First-principles data

monoclinic HfO2 (P21/c, monoclinic), Lu–Cu complex (Lu_Hf–Cu_i), in the q = -2 charge state | r2SCAN (remark: such values missed their lab check) | initial-state O 1s core-level binding-energy shift relative to the perfect crystal, averaged over 2 atoms 3.2 Å from the defect center: -0.39 eV | initial-state O 1s BE shift vs. pristine bulk (one atom, 3.3 Å from defect center): -0.46 eV | initial-state O 1s BE shift vs. pristine bulk (one atom, 3.5 Å from defect center): -0.45 eV | initial-state O 1s BE shift vs. pristine bulk (one atom, 4.1 Å from defect center): -0.65 eV | initial-state O 1s BE shift vs. pristine bulk (one atom, 5.5 Å from defect center): -0.57 eV
monoclinic ZrO2 (P21/c), Cl on O's site next to Hf on Zr's site, charge +1, on the O site with 3 Zr at 2.05 to 2.16 Å | r2SCAN (remark: such values missed their lab check) | initial-state O 1s BE shift vs. pristine bulk (one atom, 5.0 Å from defect center): 0.32 eV | initial-state O 1s BE shift vs. pristine bulk (one atom, 5.4 Å from defect center): 0.39 eV